Simulation summary

| crystal | space group | method | result |
|---|---|---|---|
| RhCo3Ni2Cu6 | I4/mmm, #139 | PBEsol | C13 172.7 GPa; C33 238.6 GPa; C44 116.9 GPa; highest spin magnetic moment among all atomic sites 1.700 μ_B; ν_VRH 0.346; polycrystalline longitudinal elastic wave velocity vl 5.492 km s⁻¹ |
| SnTe2 (tin ditelluride) | P-3m1, #164 | PBEsol | frequency of the lowest Γ-point optical mode (negative values denote imaginary frequencies) 104.9 cm⁻¹ |